## surface reaction SiCl₃I(ads) → SiCl₂I(ads) + Cl(ads) on C49-TiSi₂(021) with Si termination (lattice parameters a < c < b)
harmonic transition-state theory on rev-vdW-DF2 results
remark: this method missed its lab check on barriers
decadic logarithm of the forward rate coefficient in s⁻¹ at 200 °C: 7.1
decadic logarithm of the forward rate coefficient in s⁻¹ at 300 °C: 8.1
decadic logarithm of the forward rate coefficient in s⁻¹ at 400 °C: 8.7
log10 of the reactive sticking coefficient at 300 °C: -5.3

## step Si₃H₈* + I* → SiH₃SiH₂SiH₂* + HI* on TaSi₂(101̄2) with Si termination
harmonic transition-state theory on RPBE//rev-vdW-DF2 results
remark: the surface itself rearranges; only an estimate, as no saddle converged
log10 of the forward reaction rate per site in s⁻¹ at unit coverages and 200 °C: 1.0
log10 of the forward reaction rate per site in s⁻¹ at unit coverages and 300 °C: 2.9
log10 of the forward reaction rate per site in s⁻¹ at unit coverages and 400 °C: 4.3

## the reaction MoO2(acac)2* → MoO2(acac)* + acac* on Mo(110) precovered with 9.1 H per nm², 1.75 nm² cell, acac: acetylacetonate
harmonic transition-state theory on r2SCAN+rVV10//rev-vdW-DF2 results
remark: the same calculation in rev-vdW-DF2 missed its lab check on clean surfaces' barriers; the barrier may be too high, as the path starts above the reactants' lowest state; the path may rise further; only an estimate, as no saddle converged; may be too fast, as any rise to the separated fragments isn't counted
decadic logarithm of the forward rate coefficient in s⁻¹ at 200 °C: -1.5
decadic logarithm of the forward rate coefficient in s⁻¹ at 300 °C: 1.1
decadic logarithm of the forward rate coefficient in s⁻¹ at 400 °C: 2.9
log10 of the reactive sticking coefficient at 300 °C, neglecting site blocking by the layer: 0.0

## reaction Ir(MeCp)(cod)* + O* → Ir(cyclo[CCH2CH2CHCHCH2CH2CH])(MeCp)* + OH* on Ir(211), cod: 1,5-cyclooctadiene
harmonic transition-state theory on rev-vdW-DF2 results
remark: this method missed its lab check on barriers
log10 of the forward reaction rate per site in s⁻¹ at unit coverages and 200 °C: -2.8
log10 of the forward reaction rate per site in s⁻¹ at unit coverages and 300 °C: -0.2
log10 of the forward reaction rate per site in s⁻¹ at unit coverages and 400 °C: 1.7
log10 kb (s⁻¹ per site, unit coverages) at 300 °C: -11.0

## the reaction Ru(C2H5)Cp(CO)2* → Ru(CH3CH)Cp(CO)2* + H* on Ru(0001) precovered with 10.1 H per nm², 1.59 nm² cell
harmonic transition-state theory on RPBE//rev-vdW-DF2 results
remark: the search may have missed a lower arrangement of the layer; may be too fast, as any rise to the separated fragments isn't counted; further bonds break past the saddle
decadic logarithm of the forward rate coefficient in s⁻¹ at 200 °C: 8.0
decadic logarithm of the forward rate coefficient in s⁻¹ at 300 °C: 8.8
decadic logarithm of the forward rate coefficient in s⁻¹ at 400 °C: 9.3
log10 of the reactive sticking coefficient at 300 °C, neglecting site blocking by the layer: -10.7

## CH₃N(a) → CH₃(a) + N(a) on NiAl(110)-Al/Ni
harmonic transition-state theory on RPBE//rev-vdW-DF2 results
decadic logarithm of the forward rate coefficient in s⁻¹ at 200 °C: -7.1
decadic logarithm of the forward rate coefficient in s⁻¹ at 300 °C: -3.5
decadic logarithm of the forward rate coefficient in s⁻¹ at 400 °C: -0.9
log10 kb (s⁻¹ per site, unit coverages) at 300 °C: 3.0

## reaction Rh(cod)(Cp)* → Rh(cyclo[CCHCHCHCH])(cod)* + H* on Rh(111) precovered with 5.7 NH per nm², 1.57 nm² cell, cod: 1,5-cyclooctadiene
harmonic transition-state theory on r2SCAN+rVV10//rev-vdW-DF2 results
remark: the same calculation in rev-vdW-DF2 missed its lab check on clean surfaces' barriers; the slab's lower magnetic state isn't used; may be too fast, as any rise to the separated fragments isn't counted
decadic logarithm of the forward rate coefficient in s⁻¹ at 200 °C: 6.5
decadic logarithm of the forward rate coefficient in s⁻¹ at 300 °C: 7.6
decadic logarithm of the forward rate coefficient in s⁻¹ at 400 °C: 8.4

## the reaction Zn(C2H5)(acac)* → Zn(C2H5)* + acac* on Ni(111), acac: acetylacetonate
harmonic transition-state theory on RPBE//rev-vdW-DF2 results
remark: no saddle was found on the path; the reactant is unbound in this method, so this means little
decadic logarithm of the forward rate coefficient in s⁻¹ at 200 °C: 12.8
decadic logarithm of the forward rate coefficient in s⁻¹ at 300 °C: 12.9
decadic logarithm of the forward rate coefficient in s⁻¹ at 400 °C: 13.0

## surface reaction CH₃CHCH₂* → CH₃CHCH* + H* on the Si-terminated IrSi(011) surface (axes b < a < c)
harmonic transition-state theory on RPBE//rev-vdW-DF2 results
decadic logarithm of the forward rate coefficient in s⁻¹ at 200 °C: 5.9
decadic logarithm of the forward rate coefficient in s⁻¹ at 300 °C: 7.1
decadic logarithm of the forward rate coefficient in s⁻¹ at 400 °C: 8.0
log10 kb (s⁻¹ per site, unit coverages) at 300 °C: 7.8
log10 of the reactive sticking coefficient at 300 °C: -9.2

## reaction Mo(N(CH3)2)N* → MoN* + N(CH3)2* on Mo/N-terminated β-Mo2N(001)
harmonic transition-state theory on optB88-vdW//rev-vdW-DF2 results
remark: the same calculation in rev-vdW-DF2 missed its lab check on barriers
decadic logarithm of the forward rate coefficient in s⁻¹ at 200 °C: 0.6
decadic logarithm of the forward rate coefficient in s⁻¹ at 300 °C: 2.8
decadic logarithm of the forward rate coefficient in s⁻¹ at 400 °C: 4.3
log10 kb (s⁻¹ per site, unit coverages) at 300 °C: 9.4

## the reaction Mo(CH3C(CH2)(CH3)N)* → Mo* + CH3C(CH2)(CH3)N* on Si-terminated Mo3Si(110)
harmonic transition-state theory on RPBE//rev-vdW-DF2 results
remark: the saddle has no imaginary mode on a rigid slab; an earlier saddle may be higher
decadic logarithm of the forward rate coefficient in s⁻¹ at 200 °C: 4.9
decadic logarithm of the forward rate coefficient in s⁻¹ at 300 °C: 6.3
decadic logarithm of the forward rate coefficient in s⁻¹ at 400 °C: 7.3
log10 kb (s⁻¹ per site, unit coverages) at 300 °C: 6.3

## *BHN(C(CH₃)(NCH(CH₃)₂))(CH(CH₃)₂) → *BN(C(CH₃)(NCH(CH₃)₂))(CH(CH₃)₂) + *H step on copper (111)
harmonic transition-state theory on optB88-vdW//rev-vdW-DF2 results
remark: the same calculation in rev-vdW-DF2 missed its lab check on barriers
decadic logarithm of the forward rate coefficient in s⁻¹ at 200 °C: 10.2
decadic logarithm of the forward rate coefficient in s⁻¹ at 300 °C: 10.8
decadic logarithm of the forward rate coefficient in s⁻¹ at 400 °C: 11.2
log10 kb (s⁻¹ per site, unit coverages) at 300 °C: 9.8